Compound & Symmetry & Case & Method & Remark & Result \\
\hline
TiW3(110) surface & Immm, orthorhombic & - & r2SCAN & - & surface energy γ 3.42 J/m^2 \\
SrZn2O3 & Cmc2_1, orthorhombic & - & PBE0 & - & magnetic moment per atom 0.00 Bohr magnetons per atom \\
NiAs-type BeTe & P63/mmc & - & r2SCAN & - & magnetic moment per atom 0.00 Bohr magnetons per atom \\
Bi2TeS2 & Pnma, orthorhombic & - & r2SCAN+rVV10 & - & E_f -0.35 eV/atom \\
YPd3S4 & Pm-3n, cubic & - & r2SCAN & - & logarithmic average phonon frequency ω_log in r2SCAN 13.2 meV; r2SCAN London penetration depth λL in the clean limit 98 nm; clean-limit coherence length (r2SCAN) 105 nm; relative spread of the superconducting gap Δk across the Fermi surface in r2SCAN 39 %; λep⟨(ħω)²⟩ with the r²SCAN functional 242 meV² \\
AgBiP2Se6 & R-3, rhombohedral & - & r2SCAN+rVV10 & - & magnetic moment per atom 0.00 Bohr magnetons per atom \\
HgGa4As4S & R3m, rhombohedral & - & G0W0 from r2SCAN (with r2SCAN's spin-orbit coupling added) & - & smallest direct bandgap in single-shot GW (G₀W₀) with spin–orbit effects 1.08 eV; calculated energy difference between the lowest direct and fundamental quasiparticle gaps (G₀W₀ including spin–orbit coupling) 0.00 eV \\
AgCuHgGeS4 & I-4, tetragonal & - & HSE06 & - & calculated direct band gap 1.04 eV \\
thortveitite-type Sc2Ge2O7(110) surface & - & - & r2SCAN+rVV10 & - & ionization energy 7.71 eV \\
PbNb2O6 & C2/c & - & r2SCAN & - & lattice thermal conductivity along the most conductive direction at 300 K (BTE, r2SCAN) 3.72 W/mK \\
La2ZnO4 & Cmce, orthorhombic & - & r2SCAN & - & E_f -3.04 eV/atom \\
HfTaB2 & Amm2, orthorhombic & - & r2SCAN & - & magnetic moment per atom 0.00 Bohr magnetons per atom \\
Sr3Si9B36C & R3m, rhombohedral & - & r2SCAN & - & calculated density 3.02 g cm⁻³; decomposition energy ΔEd (compound minus competing phases) 13 meV per atom; cohesive energy 5.92 eV/atom \\
chalcopyrite CuAlS2 & I-42d & temperature: 600, carriers: electrons, doping: 19 & strained cells' stresses (r2SCAN+rVV10) & - & longitudinal elastic constant supplied to AMSET 142 GPa \\
Ta5Ga2C3 & R-3m, rhombohedral & - & r2SCAN & - & current spin polarization P (majority minus minority) 0.00 %; minimum plasma energy ħω_p over all directions 1.57 eV; intraband plasma frequency maximised over crystal directions 3.82 eV; electron mean free path–resistivity product λρ_0 26.9 10⁻¹⁶ Ω m²; minimum ρλ over the transport axes 20.0 10⁻¹⁶ Ω m²; highest ρλ among the transport axes 85.2 10⁻¹⁶ Ω m² \\
TaNbO5 & Pnma, orthorhombic & - & r2SCAN & - & r2SCAN electronic dielectric constant 4.04 \\
Dy2Tl(001) surface & Pmmn, orthorhombic & - & r2SCAN & - & surface energy γ 1.12 J/m^2 \\
CaNiIn2(170) surface & Cmcm, orthorhombic & no spin & r2SCAN+rVV10 & - & WF 3.33 eV \\
HfMoC2(10-12) surface & P6_3/mmc, hexagonal & - & r2SCAN & - & WF 4.57 eV \\
Mg2SnSiN4 & I-42m, tetragonal & - & r2SCAN+rVV10 & - & E_f -0.92 eV/atom \\
Nb3Mo3AlSn & R3 & - & r2SCAN+rVV10 & - & plasma frequency anisotropy ωp,mid/ωp,max along the principal axes 0.91; α_sol (flat surface) 39 %; visible light transmittance of a film 10 nm thick 16 %; plasmonic FOM (−Re ε/Im ε) at 633 nm 0.00; reflectivity R(λ = 633 nm) 56 %; reflectance contrast between polarisations at 633 nm 1 points \\
In2Sn & C2/m & - & r2SCAN, from the optical spectrum & - & free-carrier plasma frequency ωp 9.64 eV \\
Pt5Ag & P4/mmm & - & r2SCAN & the magnetic order is undecided & maximum local moment m_max 0.23 μB; saturation magnetic polarisation Js 0.09 T; spin polarization ratio at the Fermi energy (absolute value) 8 %; energy gain of the FM state over the most stable alternative spin configuration 1 meV per magnetic atom \\
Sr3(BO3)P & P6_3/mmc, hexagonal & - & Boltzmann equation in r2SCAN & - & relative coherence contribution to the lattice thermal conductivity at 300 K (BTE, r2SCAN) 5.88 %; ratio of largest to smallest principal lattice thermal conductivity at 300 K from the phonon Boltzmann equation at the r²SCAN level 1.04; r2SCAN phonon thermal conductivity κph in the direction of poorest heat conduction at 300 K 2.93 W/mK; mean phonon Γ/ω at 300 K (r2SCAN BTE) 2.29 %; r2SCAN BTE lattice thermal conductivity at 300 K, averaged over x, y and z 3.01 W/mK \\